Q: What does r2SCAN shifted to the HSE06 gap give for CuZn3InS5 [P1, #1]?
A: The refractive index extrapolated to infinite wavelength is 2.39, the ε∞ is 5.72, the real refractive index (589 nm) is 2.58, the Δn(λ → ∞) is 0.031, the birefringence at 589 nm is 0.036 and the direct-transition absorption onset at α = 1 × 10⁴ cm⁻¹ is 2.25 eV.

Task: estimate the r2SCAN+rVV10 shifted to the HSE06 gap result for C11H16N4O2S [P-1, #2].
Answer: refractive index extrapolated to infinite wavelength 1.75, ε∞ 3.06, real refractive index (589 nm) 1.79, Δn(λ → ∞) 0.308, birefringence at 589 nm 0.354 and reciprocal dispersive power 23

Task: estimate the r2SCAN shifted to the HSE06 gap result for Ca2BN2Br [R-3m, #166].
Answer: refractive index extrapolated to infinite wavelength 1.88, ε∞ 3.55, real refractive index (589 nm) 1.92, Δn(λ → ∞) 0.149, birefringence at 589 nm 0.166 and reciprocal dispersive power 31

Task: estimate the r2SCAN+rVV10 shifted to the HSE06 gap result for CH6BeBr3P [Pc, #7].
Answer: refractive index extrapolated to infinite wavelength 1.75, ε∞ 3.08, real refractive index (589 nm) 1.78, Δn(λ → ∞) 0.012, birefringence at 589 nm 0.013 and reciprocal dispersive power 37

Task: estimate the r2SCAN+rVV10 shifted to the HSE06 gap result for Cs2NaLuBi2 [Ibam, #72].
Answer: refractive index extrapolated to infinite wavelength 2.65, ε∞ 7.01, real refractive index (589 nm) 3.53, Δn(λ → ∞) 0.161, birefringence at 589 nm 0.933 and direct-transition absorption onset at α = 1 × 10⁴ cm⁻¹ 2.02 eV

Task: estimate the r2SCAN+U+rVV10 shifted to the HSE06 gap result for KBiMnBr6 [P-31c, #163].
Answer: refractive index extrapolated to infinite wavelength 1.98, ε∞ 3.92, real refractive index (589 nm) 2.06, Δn(λ → ∞) 0.055, birefringence at 589 nm 0.067 and reciprocal dispersive power 17

Task: estimate the r2SCAN shifted to the HSE06 gap result for K2Pu(BO3)2 [R-3m].
Answer: refractive index extrapolated to infinite wavelength 1.74, ε∞ 3.03, real refractive index (589 nm) 1.77, Δn(λ → ∞) 0.119, birefringence at 589 nm 0.141 and reciprocal dispersive power 27

Task: estimate the r2SCAN shifted to the HSE06 gap with spin–orbit coupling result for Sr2Pb [Pnma, #62].
Answer: refractive index extrapolated to infinite wavelength 4.53, ε∞ 20.5, real refractive index (589 nm) 2.91, Δn(λ → ∞) 0.715, birefringence at 589 nm 0.168 and direct-transition absorption onset at α = 1 × 10⁴ cm⁻¹ 0.49 eV

Q: What does r2SCAN+rVV10 shifted to the HSE06 gap give for CH4LiO3P [P2_1/c, #14]?
A: The refractive index extrapolated to infinite wavelength is 1.52, the ε∞ is 2.32, the real refractive index (589 nm) is 1.53, the Δn(λ → ∞) is 0.034, the birefringence at 589 nm is 0.034 and the reciprocal dispersive power is 77.

Task: estimate the r2SCAN shifted to the HSE06 gap result for Li4PbO4 [Cmcm].
Answer: refractive index extrapolated to infinite wavelength 1.93, ε∞ 3.71, real refractive index (589 nm) 2.02, Δn(λ → ∞) 0.104, birefringence at 589 nm 0.105 and reciprocal dispersive power 11

Q: What does r2SCAN shifted to the HSE06 gap give for SrYNpO6 [P-31c, #163]?
A: The refractive index extrapolated to infinite wavelength is 1.99, the ε∞ is 3.94, the real refractive index (589 nm) is 2.05, the Δn(λ → ∞) is 0.146, the birefringence at 589 nm is 0.161 and the reciprocal dispersive power is 20.

Task: estimate the r2SCAN+rVV10 shifted to the HSE06 gap result for AgSbH2F8 [P-1, #2].
Answer: refractive index extrapolated to infinite wavelength 1.46, ε∞ 2.14, real refractive index (589 nm) 1.47, Δn(λ → ∞) 0.037, birefringence at 589 nm 0.038 and reciprocal dispersive power 78